gaseous AlCl2(OiPr), name: dichloro(isopropoxo)aluminium
functional: binary-encounter-Bethe (BEB) theory on G0W0 levels//ωB97X-D3(BJ)
remark: not checked against measurements
total cross section for ionization by electron impact at 12 eV: 0.141 Å²
total cross section for ionization by electron impact at 15 eV: 2.00 Å²
total cross section for ionization by electron impact at 20 eV: 6.55 Å²
total cross section for ionization by electron impact at 30 eV: 13.0 Å²
total cross section for ionization by electron impact at 50 eV: 18.2 Å²
total cross section for ionization by electron impact at 70 eV: 19.3 Å²